Simulation summary

According to r2SCAN, the recoil ejection of Cl from the surface of initially bare Ru(0001), then modified (added Cl: 4.0 per nm²) (kick along the outward normal to the Cl atom, which has 3 Cl-Ru bonds to the surface and is outermost, 0.76 nm² cell at 0 K) has a mean length of its Cl-Ru bonds to the surface (before the kick) of 2.49 Å, a Bader charge of the kicked Cl (before the kick) of -0.46 e and a mean Bader charge of the Ru bonded to it (before the kick) of 0.10 e.